First-principles data

| crystal | space group | system | theory | remark | result |
|---|---|---|---|---|---|
| FeB₄O₇ | #63 | germanium incorporated on the boron sublattice (site 2 of 2), 1 in every 16 substituted | r2SCAN+rVV10 | - | net spin moment of the cell 15 μB; largest spin moment on one atom 3.367 μB |
| lithium strontium orthosilicate | #121 | neutral lithium-site vacancy, 32 atoms per supercell | r2SCAN-L | - | net spin moment of the cell 1 μB; largest spin moment on one atom 0.103 μB |
| perovskite zinc metagermanate | #62 | boron incorporated on the germanium sublattice, 12.5% B substitution | DFT-r2SCAN | doubtful: the cell isn't fully relaxed | net spin moment of the cell 1 μB; largest spin moment on one atom 0.410 μB |
| BaNiO₂ | #63 | iridium incorporated on the nickel sublattice, 12.5% Ir substitution | DFT-PBEsol | doubtful | net spin moment of the cell 0.325 μB; largest spin moment on one atom 0.100 μB |
| calcium tungstate | #88 | gold incorporated on the tungsten sublattice, 1 in every 8 substituted | DFT (LDA) | - | net spin moment of the cell 3 μB; largest spin moment on one atom 0.685 μB |
| stibnite antimony trisulfide | #62 | palladium incorporated on the antimony sublattice (3-fold site), 1 in every 16 substituted | rVV10 | doubtful: the moment doesn't fit the electron count, so bands are partly filled on this k-mesh | net spin moment of the cell 0.725 μB; largest spin moment on one atom 0.086 μB |
| cubic hafnium pyrovanadate | #205 | germanium incorporated on the oxygen sublattice (next to 2 V), 1 in every 28 substituted | optB88-vdW | - | net spin moment of the cell 2.001 μB |
| K₄AuCl₃ | #221 | tellurium incorporated on the chlorine sublattice, 1 in every 12 substituted | optB86b-vdW | - | net spin moment of the cell 0.999 μB; largest spin moment on one atom 0.399 μB |
| BaLaNO | #26 | neutral barium-site vacancy, 32 atoms per supercell | PBEsol+D3(BJ) | - | net spin moment of the cell 2 μB; largest spin moment on one atom 0.577 μB |
| RbMgBO₃ | #198 | neutral magnesium-site vacancy, 24 atoms per supercell | DFT (LDA) | - | net spin moment of the cell 2 μB; largest spin moment on one atom 0.207 μB |
| In3AlAs4 | Cm | Fe substituting for Al (site 2 of 2), 1 in 6 | r2SCAN+rVV10 | - | net spin moment of the cell 5 μB; largest spin moment on one atom 3.653 μB |
| CuInTe2 | I-42d | Sc substituting for Cu, 1 in 8 | DD-RSH-CAM | doubtful | net spin moment of the cell 0.000 μB; largest spin moment on one atom 0.002 μB |
| Rb2SeF4Br2 | I4/mmm | neutral Br vacancy, 36-atom cell | r2SCAN+D3(BJ)-ATM | - | net spin moment of the cell 1 μB; largest spin moment on one atom 0.272 μB |
| YTiSi2O7 | C2 | neutral O vacancy (site 4 of 4), 33-atom cell | PBEsol+U | - | net spin moment of the cell 3 μB; largest spin moment on one atom 0.942 μB |
| Bi2Sb2SeTe5 | C2/m | Mn substituting for Bi, 1 in 6 | r2SCAN+rVV10 | doubtful: the moment doesn't fit the electron count, so bands are partly filled on this k-mesh | net spin moment of the cell 4.222 μB; largest spin moment on one atom 4.345 μB |
| Cd₂HgS₂Te | #119 | gold incorporated on the cadmium sublattice, 1 in every 10 substituted | DFT-r2SCAN | - | net spin moment of the cell 1 μB; largest spin moment on one atom 0.189 μB |
| In₃Se₂S | #156 | neutral indium-site vacancy (site 1 of 6), 36 atoms per supercell | DFT (LDA) | doubtful: the moment doesn't fit the electron count, so bands are partly filled on this k-mesh | net spin moment of the cell 0.510 μB; largest spin moment on one atom 0.048 μB |
| CuBS₂ | #122 | cobalt incorporated on the copper sublattice, 1 in every 8 substituted | TM | - | net spin moment of the cell 1.999 μB; largest spin moment on one atom 1.659 μB |
| Hg₂PCl₂ | #12 | copper incorporated on the mercury sublattice (next to 1 Cl and 1 P), 1 in every 12 substituted | LMBJ | - | net spin moment of the cell 1.001 μB; largest spin moment on one atom 0.641 μB |
| selenium monosulfide | #1 | chlorine incorporated on the selenium sublattice (site 1 of 3), 1 in every 12 substituted | rVV10 | - | net spin moment of the cell 1 μB; largest spin moment on one atom 0.311 μB |
| orthorhombic zinc silicon nitride | - | iron incorporated on the silicon sublattice, 1 in every 8 substituted | BEEF-vdW | - | net spin moment of the cell 4 μB; largest spin moment on one atom 3.062 μB |
| K₃PtH₅ | #127 | iron incorporated on the platinum sublattice, 1 in every 4 substituted | PBEsol+SOC | - | net spin moment of the cell 1.999 μB; largest spin moment on one atom 1.971 μB; largest orbital moment on one atom, in size 0.156 μB |
| Zn₅S₃Te₂ | #160 | phosphorus incorporated on the sulfur sublattice (site 3 of 3), 1 in every 12 substituted | DFT (LDA) | doubtful | net spin moment of the cell 0.000 μB; largest spin moment on one atom 0.000 μB |
| Si₄Ge₃Sn | #35 | cobalt incorporated on the silicon sublattice (next to 1 Ge, 2 Si and 1 Sn), 1 in every 16 substituted | BEEF-vdW | - | net spin moment of the cell 0.999 μB; largest spin moment on one atom 0.597 μB |
| NaHF2 | Pnnm | Hg substituting for Na, 1 in 8 | AM05 | - | net spin moment of the cell 1 μB; largest spin moment on one atom 0.565 μB |
| copper zinc silicon sulfide | #31 | iodine incorporated on the sulfur sublattice (site 1 of 3), 3.12% I substitution | DFT-r2SCAN | - | net spin moment of the cell 1 μB; largest spin moment on one atom 0.258 μB |
| MgLa₂GeO₆ | #148 | lead incorporated on the lanthanum sublattice, 1 in every 6 substituted | optB86b-vdW+U | - | net spin moment of the cell 0.971 μB; largest spin moment on one atom 0.176 μB |
| Al4P3As | P3m1 | Si substituting for As, 1 in 4 | DFT-PBEsol | doubtful: the moment doesn't fit the electron count, so bands are partly filled on this k-mesh | net spin moment of the cell 0.556 μB; largest spin moment on one atom 0.088 μB |
| Sb2SnSe5 | P1 | neutral Sb vacancy (site 1 of 2), 32-atom cell | vdW-DF2 | - | net spin moment of the cell 1 μB; largest spin moment on one atom 0.367 μB |
| SnSiO₄ | #65 | vanadium incorporated on the tin sublattice, 1 in every 4 substituted | DFT-PBEsol | - | net spin moment of the cell 1 μB; largest spin moment on one atom 0.836 μB |
| α-gallium nitride | - | gold incorporated on the gallium sublattice, 5.56% Au substitution | DFT-r2SCAN | - | net spin moment of the cell 2 μB; largest spin moment on one atom 0.493 μB |
| BaOsF₆ | #166 | calcium incorporated on the barium sublattice, 1 in every 4 substituted | r2SCAN+rVV10 | - | net spin moment of the cell 8 μB; largest spin moment on one atom 1.205 μB |